We ran HSE06 on r²SCAN geometries on an O atom (bonded to 2 Ga and 1 Zn; 3.31 Å from the defect) at an O vacancy (charge 0; the missing O was bonded to 2 In and 1 Zn; nearest metals In at 1.6 Å, In at 1.7 Å, Zn at 2.2 Å, Ga at 3.2 Å and Zn at 3.3 Å) in amorphous InGaZnO4 of low density (5.24 g/cm³) (remark: such values missed their lab check; a learned potential made the glass) and found that its quadrupole coupling C_Q of ¹⁷O is 5.06 MHz.
When an O atom (bonded to 1 In, 1 Ga and 1 Zn at 1.84 to 2.03 Å) in amorphous In-Ga-Zn oxide (In:Ga:Zn = 2:1:1) (defect-free, quenched sample 3) is calculated with r²SCAN with semicore states (remark: such values missed their lab check; a learned potential made the glass), the quadrupole coupling C_Q of ¹⁷O is 3.74 MHz.